DFT results

With r2SCAN, we obtain for interstitial H in Mo3Si in Pm-3n a relaxation volume (216-site supercell) of 3.7 Å³, a distance from the defect atom to the nearest Mo atom of 1.80 Å and a Bader charge of the H defect atom of -0.52 e.

With transition-state theory on rev-vdW-DF2//r2SCAN+rVV10, we obtain for the reaction O-[C3H9Si]* + HfCl4 → O-HfCl3* + [C3H9Si]Cl at a full inhibitor layer of (dimethylamino)trimethylsilane (bound by SiMe3(NMe2) + H* → SiC3H9* + C2H7N; 2.8 per nm²), less one molecule per cell, on amorphous SiO2 with 4.1 OH per 100 Å² of surface (lateral cell area 1.45 nm², under 10 Pa of gas) (remark: not checked against measurements; one patch of a glass that a learned potential made; the slab has a lower form; with estimated vibrations) a log10 of the rate constant of the reaction from the adsorbed state in s⁻¹ (250 °C) of -2.4.

With vdW-DF2, we obtain for InCl3 on H-covered Ru(0001) (θ_H = 1 ML, fcc hollows) (undissociated, 0.99 molecules/nm²) a shortest bond from adsorbate In to surface Ru of 3.14 Å.

With transition-state theory on rev-vdW-DF2//r2SCAN+rVV10, we obtain for the reaction SiHCl3(g) → SiHCl2* + Cl* (dissociative adsorption) at neighbouring atoms of two dimers in one row (bare Ge and bare Ge) on hydrogen-passivated (2×1) reconstruction of the silicon (001) surface, outside the reaction site (2.36 nm² supercell) (remark: r2SCAN+rVV10 missed its lab check on barriers) a log10 of the rate constant of crossing the barrier in s⁻¹ (from the adsorbed state, 800 °C) of 11.2 and a log10 of the rate constant of crossing the barrier in s⁻¹ (from the adsorbed state, 1000 °C) of 11.3.

With detailed balance with unit sticking on rev-vdW-DF2, we obtain for Al(CH3)2Cp adsorbed on Al/Sc-terminated Al3Sc(111) (remark: this method missed its lab check on binding energies) a log10 of the desorption rate constant in s⁻¹ (200 °C) of 4.2, a log10 of the desorption rate constant in s⁻¹ (300 °C) of 6.6 and a log10 of the desorption rate constant in s⁻¹ (400 °C) of 8.3.

With r2SCAN, we obtain for the yttrium–carbon complex (Y_Hf–C_O) in baddeleyite-type HfO2 (charge +3, at a 3-fold site of O, C1 symmetry, local vibrational mode: the highest of 2, mainly a stretch of O-C) (remark: its lab check passed, but had no case like this) an isotope shift of the harmonic wavenumber (¹³C in place of ¹²C at the defect's C) of -36.3 cm-1 and an isotope shift of the harmonic wavenumber (¹⁸O in place of ¹⁶O at an O 1.29 Å from the defect's C) of -18.9 cm-1.

Calculations on hydrogen in an interstitial position (H_i) in wurtzite GaN in P63mc (charge -1, C3v symmetry, local vibrational mode: the highest of 2, 2-fold degenerate) with RPBE at r2SCAN's lattice yield a harmonic wavenumber of 1425 cm-1.

Calculations on MoCl5 adsorbed on a full inhibitor layer of HCOOH (bound by HCOOH → CHO2* + ½ H2; 7.2 per nm²), less one molecule per cell, on bare Mo(110) (1.54 nm² cell) with r2SCAN+rVV10 yield a shortest distance from the molecule's Cl to the surface's Mo of 2.40 Å, a height of the precursor's Mo above the undisturbed layer's top heavy atom of 1.4 Å and a net Bader charge of the adsorbed molecule of -1.10 e.

With r2SCAN+rVV10, we obtain for the band of the rock of CH3 bonded to N (the 3rd highest in wavenumber of 4 such; one mode per cell) at the reacting site after the step N-H* + SiMe3(NMe2) → N-SiMe2(NMe2)* + CH4 on NH2/NH-terminated β-Si3N4(0001) (6.0 NH2 nm⁻², 6.0 NH nm⁻²) (1.5 nm² surface cell) (remark: such values missed their lab check in r2SCAN+rVV10; the product may have lower forms) a harmonic wavenumber of 1121 cm-1 and a harmonic wavenumber with D in place of H of 856 cm-1.

Calculations on the reaction Si-H + H2 → Si-H + H2 of one molecule with one Si-H bond in hydrogenated amorphous silicon carbonitride (a-SiCN:H, 39 at.% H, Si36N22C28H54 cell) (cleavage of one 1.48 Å bond chosen for a low-lying transition state, between an attacked Si bonded to 1 H and 3 C and a leaving H bonded to 1 Si) with r2SCAN+rVV10 (remark: the glass is a bond-switching model; other bonds change too; the highest of 2 saddles; rough, as the saddle's unstable mode wasn't resolved) yield a zero-point correction to the transition-state energy (relative to the free gas and the empty glass) of 0.11 eV.

Calculations on an O atom (bonded to 2 In, 1 Ga and 1 Zn; 3.10 Å from the defect) at an O vacancy (charge +2; the missing O was bonded to 1 In, 1 Ga and 1 Zn; nearest metals Zn at 2.4 Å, In at 2.5 Å, Ga at 2.7 Å, Zn at 3.0 Å and In at 3.2 Å) in amorphous InGaZnO4 with a low mass density of 5.53 g cm⁻³ with r2SCAN (remark: not checked against measurements; a learned potential made the glass; without the cell's charged background, about 0.2 eV higher per unit of positive charge; with the core hole its sign may differ) yield an initial-state O 1s binding-energy shift (relative to its element's mean in the defect-free film) of 0.46 eV and an initial-state O 1s binding-energy shift (relative to the same atom without the defect) of 0.18 eV.

Calculations on an oxygen–aluminum divacancy (V_O–V_Al) in θ-Al2O3 (charge +1, spin 1, on the Al site with 4 O at a mean 1.77 Å and the O site with 3 Al at a mean 1.83 Å, about C1 symmetry, nucleus: Al with 4 O at 1.75 to 1.79 Å, 3.41 Å from the atom with the most spin) with PBEsol on HSE06 geometries (remark: the isotropic part lacks core polarization) yield an isotropic ²⁷Al hyperfine coupling a of -6.84 MHz and an axial ²⁷Al hyperfine coupling b (A∥ = a + 2b) of -0.35 MHz.